First-principles data

Formula	Case	Functional	Remark	Result
diamond cubic elemental silicon	defect pair of zinc on a lattice site and carbon on a lattice site (Zn_Si–C_Si), charge 0, spin 1, about C3v symmetry, nucleus: Si with 4 Si at 2.35 to 2.37 Å, 2.35 Å from the atom with the most spin, mean of 3 alike	DFT-HSE06	the isotropic part lacks core polarization	principal ²⁹Si hyperfine value (smallest in size) 2.87 MHz; principal ²⁹Si hyperfine value (middle in size) 4.15 MHz; principal ²⁹Si hyperfine value (largest in size) 5.14 MHz
CH₃CH₂CH adsorbed on the Si-terminated NiSi₂(111) surface	-	r²SCAN+rVV10//rev-vdW-DF2	the same calculation in rev-vdW-DF2 missed its lab check	formation energy (against CH4(g) and H2(g)) 2.45 eV
Ruddlesden-Popper Sr₃Ti₂O₇ with 2 Ti replaced by Zr per 2 formula units	lowest arrangement found, stress-free, space group P21, the ideal Ruddlesden-Popper cell's axes a ≤ b, single domain at 0 K and fixed strain	DFT (LDA)	the same calculation in r2SCAN+rVV10 missed its lab check; functionals disagree on whether it's polar; the cell is polar, so this may be a frozen ferroelectric's response	permittivity between fields of ±1 MV/cm (along b) 61.5; polarization induced by 1 MV/cm (along b, in the stiffer sense) 4.97 μC/cm²; energy density stored at 1 MV/cm (along b, in the stiffer sense) 2.43 J/cm³; polarization induced by 1 MV/cm (along b, in the softer sense) 5.74 μC/cm²; energy density stored at 1 MV/cm (along b, in the softer sense) 2.88 J/cm³
Si-precovered (15.4 adatoms/nm²) mixed Co/Si termination of CoSi(100) with one N adatom added	supercell area of 1.17 nm²	optB88-vdW//rev-vdW-DF2	the same calculation in rev-vdW-DF2 missed its lab check on clean surfaces; the surface itself rearranges	formation energy (against NH3(g) and H2(g)) -0.66 eV; change in adsorption energy from the clean surface (positive if weaker) -1.35 eV
breakup of the adsorbed acetylacetonate complex Al(N(CH₃)₂)(acac) into the adsorbates Al(acac) and N(CH₃)₂ on aluminum/scandium-terminated Al₃Sc(111)	acac: acetylacetonate	optB88-vdW//rev-vdW-DF2	this method puts whole depositions too far uphill	reaction energy (each species adsorbed separately) 0.60 eV
Tc–Rh pair (neutral atoms, isolated)	lowest-lying state found, central collision (b = 0), energy in the centre-of-mass frame	scalar-relativistic MP2	not checked against measurements; less sure, as one determinant describes the pair poorly	distance of closest approach (at 300 eV) 0.908 Å
decomposition of chemisorbed or physisorbed SiHCl₂ to surface-bound SiHCl and Cl on Co/Si-terminated CoSi₂(110)	-	harmonic transition-state theory on optB88-vdW//rev-vdW-DF2	the same calculation in rev-vdW-DF2 missed its lab check on barriers	log10 of the forward rate constant in s⁻¹ (200 °C) 9.8; log10 of the forward rate constant in s⁻¹ (300 °C) 10.4; log10 of the forward rate constant in s⁻¹ (400 °C) 10.8; log10 of the backward rate constant in s⁻¹ (300 °C, per site at unit coverages) 10.1
OH-terminated m-HfO₂(1̄11) (terminal OH: 2.3 nm⁻², bridging OH: 2.3 nm⁻²)	C atom (in C9H24HfN3; bonded to 2 H, N and C; one of 3 alike) of the adsorbed product of the step O-H* + Hf(NEtMe)4 → O-Hf(NEtMe)3* + HNEtMe, areal coverage of 0.76 per square nanometer	r²SCAN ΔSCF on r²SCAN+rVV10 geometries	not checked against measurements; the product may have lower forms	core-level C 1s binding-energy shift (relative to C bonded to 2 H, N and C in gaseous Hf(NEtMe)4) -0.46 eV; initial-state part of the C 1s shift (relative to C bonded to 2 H, N and C in gaseous Hf(NEtMe)4) 0.65 eV; final-state (screening) part of the C 1s shift (relative to C bonded to 2 H, N and C in gaseous Hf(NEtMe)4) -1.11 eV
InGaZnO₄ with an amorphous structure	O atom (bonded to 1 In, 1 Ga and 2 Zn; 2.77 Å from the defect) at an O vacancy holding one H (charge +1; as H on metal; the missing O was bonded to 1 In, 1 Ga and 2 Zn; nearest metals Ga at 1.9 Å, Zn at 2.3 Å, Zn at 2.4 Å, In at 2.5 Å and Zn at 3.2 Å)	LAK on r²SCAN geometries	such values missed their lab check; a learned potential made the glass	quadrupole coupling C_Q of ¹⁷O 1.55 MHz
C–Nb pair (neutral atoms, isolated)	lowest electronic state found, relative to the separated-atom limit	scalar-relativistic ωB97M-V	not checked against measurements	interaction energy (0.9 Å apart) 59.53 eV; interaction energy (1 Å apart) 32.21 eV; interaction energy (1.1 Å apart) 15.78 eV; interaction energy (1.2 Å apart) 6.115 eV; interaction energy (1.3 Å apart) 0.457 eV; interaction energy (1.4 Å apart) -2.764 eV
clean (111) facet of Cu	HfI4 adsorbed on a full inhibitor layer of pyridine (bound by pyridine → C5H4N* + ½ H2; 4.7 per nm²), less one molecule per cell,, surface cell area 1.48 nm²	r²SCAN+rVV10	not checked against measurements; the inhibitors move aside, over an unknown barrier	molecular adsorption energy (negative if bound) -1.67 eV
O dangling bond on an O with a single Si neighbor near the interface of amorphous SiO₂ on single-layer MoS₂	distance from interface 1 into the amorphous SiO₂: 0.5 Å	HSE06+D3(BJ)	one site in one model; a metastable level; includes a wider rearrangement of the stack; not converged with the cell's size; this method missed its lab check	transition level above valence band of monolayer MoS2 (+1/0) 1.26 eV; transition level below conduction band of monolayer MoS2 (+1/0) 0.86 eV; transition level above valence band of amorphous SiO2 (+1/0) 3.96 eV; transition level below conduction band of amorphous SiO2 (+1/0) 3.51 eV; transition level above valence band of monolayer MoS2 (0/-1) 0.78 eV; transition level below conduction band of monolayer MoS2 (0/-1) 1.34 eV
the aqueous cleavage of the Ge-O bond of GeCl(OH)2-OGeH3 (a cluster model of GeO2) by OH⁻	3 further explicit waters, etchant at 1 mol/L, associative path	B3LYP-D4/C-PCM	this method missed its lab check	Gibbs energy rise at 25 °C (between the two points that set ωB97M-V's barrier) 49.7 kJ/mol
the gas-phase dissociative ionization e⁻ + SF4Cl → SF4⁺ + Cl + 2 e⁻	-	r²SCAN-D4//ωB97X-D3(BJ)	not checked against measurements	thermochemical threshold energy at 0 K 12.03 eV
α-gallium mononitride	defect pair of a gallium vacancy and gallium-site silicon (V_Ga–Si_Ga), charge -1, spin 1/2, about C1 symmetry, nucleus: N with 3 Ga at 1.92 to 1.93 Å, with the most spin	DFT-HSE06	-	net p spin on the atom (in its PAW sphere) 0.544 electrons
aqueous-phase reaction between HF and SiHF₂(GeH₃) forming SiF₃(GeH₃) and H₂	in pure water, 1 M undissociated molecules, continuum solvation only	PBE0-D3(BJ)/SMD//B3LYP-D4	checked against only a few measurements; the continuum hydrates HF too weakly	Gibbs energy of reaction at 25 °C -112.4 kJ/mol
(101) surface of α-cristobalite SiO₂ with a single-silanol density of 4.9 nm⁻²	Br atom (bonded to B; accepting an H bond from O; one of 3 alike) of intact adsorbed BBr3, areal coverage of 0.61 per square nanometer	PBEsol ΔSCF on r²SCAN+rVV10 geometries	not checked against measurements	core-level Br 3d5/2 binding-energy shift (relative to Br bonded to B in gaseous BBr3) -1.65 eV
amorphous Ta2O5 with 4.7 OH per nm²	reaction O-H* + RuCpEt(CO)2 → O-Ru(C5H5)(CO)2* + C2H6 (RuCpEt(CO)2 = dicarbonyl(cyclopentadienyl)(ethyl)ruthenium), 1.27 nm² cell, gas at 10 Pa	transition-state theory on ωB97M-V//r²SCAN+rVV10	r2SCAN+rVV10 missed its lab check on sticking probabilities; one patch of a glass that a learned potential made; the slab has a lower form	log10 of the net rate per site in s⁻¹, ignoring competing reactions (150 °C) -1.3; log10 of the net rate per site in s⁻¹, ignoring competing reactions (250 °C) -1.4; log10 of the net rate per site in s⁻¹, ignoring competing reactions (350 °C) -1.4; log10 of the net rate per site in s⁻¹, ignoring competing reactions (450 °C) -1.5
sapphire (aluminum(III) oxide)	aluminum-site antimony (Sb_Al), q = -3, S = 1/2, approximately C1 symmetry	DD-PBE0 on HSE06 geometries	this charge is never the stable one	net spin on all the Al atoms 0.13 electrons; net spin on all the O atoms 0.45 electrons; net spin on all the Sb atoms 0.42 electrons
bare Al(111)	Cl atom (in Cl3Si; bonded to Si, and to Al of the surface) of reacted SiCl4 (split into Cl3Si (on Al) and Cl (on Al)), coverage 0.91 per nm²	RPBE ΔSCF on r²SCAN+rVV10 geometries	not checked against measurements; other products may be lower	core-level Cl 2p3/2 binding-energy shift (relative to Cl bonded to Si in gaseous SiCl4, after adding the adsorbate-free surface's work function) -3.27 eV
perovskite SrTiO3 with 1 Ti for Sr and 1 Sr vacancy in 8 formula units	lowest arrangement found, stress-free, space group Pm, pseudocubic axes a ≤ b ≤ c	DFT (LDA)	not checked against measurements; functionals give different space groups	lattice constant a 3.810 Å; lattice constant b 3.821 Å; lattice constant c 3.907 Å; volume per formula unit 56.85 Å³; mean bond angle at the anions that join octahedra 162.1 degrees; largest deviation of a cell angle from 90° 1.2 degrees
polar dissociation of an isolated ZrF₂(OH)₂ molecule to ZrF(OH)₂⁺ and F⁻ by electron impact	-	CCSD(T)//ωB97X-D3(BJ)	not checked against measurements	thermochemical threshold energy at 0 K 10.24 eV
the gas-phase protolysis RhH(CO)4 + HCl → RhCl(CO)4 + H2	-	PW6B95-D3(BJ) on a saddle from the learned potential OrbMol-v2	not checked against measurements; DFT didn't confirm this saddle	transition-state electronic energy relative to the separated reactants (singlet path) 134.3 kJ/mol
monolayer H-WTe2 on a polar monolayer of α-In2Se3	2×2 on √3×√3 cells, rotated by 30°, the polar layer strained to fit	r²SCAN+rVV10	not checked against measurements	biaxial strain of the α-In2Se3 layer 1.51 %; magnitude of the electrostatic potential step across a lone α-In2Se3 layer on this lattice 1.335 V; biaxial strain of the H-WTe2 layer 0.00 %